silicon (100) surface in the 2×1 reconstruction with one chlorine atom bonded to each dimer atom, C atom (in C13H17HfO; bonded to 3 H and O) of reacted Hf(MeCp)2Me(OMe) (split into C13H17ClHfO (with Cl from the slab, with no bond to the surface) and CH3 (on Si)), θ = 0.42 nm⁻² | HSE06 ΔSCF on r2SCAN+rVV10 geometries (remark: its lab check passed, but had no case like this; other products may be lower) | C 1s binding energy (referenced to the vacuum level of the adsorbate-free surface, calibrated to one measured line): 291.24 eV
dissociation of adsorbed HCOOH into adsorbed HCOO and H on the Rh(111) surface precovered with 1.9 MeCp ligands per nm², A = 1.57 nm² | optB88-vdW//rev-vdW-DF2 (remark: not checked against measurements) | reaction energy for separately adsorbed reactants and products: -0.80 eV